DFT results

a-InGaZnO4 at a low density of 5.24 g/cm³, O atom (neighbours Ga at 1.79 Å (which has 4 O), Zn at 1.91 Å (4 O), Zn at 1.96 Å (4 O)), defect-free, quenched sample 1, 1 eV broadening, energy scale calibrated to ZnO's measured peak; r2SCAN with a full core hole (remark: such values missed their lab check; a learned potential made the glass); onset of the O K-edge absorption (where the cross-section reaches 0.25 Mb): 532.10 eV; centroid of the O K-edge absorption (over 528 to 548 eV): 538.43 eV; peak energy of the O K-edge absorption (1st of 3 peaks): 534.4 eV; peak energy of the O K-edge absorption (2nd of 3 peaks): 536.4 eV; peak energy of the O K-edge absorption (3rd of 3 peaks): 543.7 eV